Calculated properties

TaBaF7 (space group Pa-3)
functional: DFT-r2SCAN
mean Bader charge (Ba): 1.80 e
mean Bader charge (Ta): 3.29 e
mean Bader charge (F): -0.73 e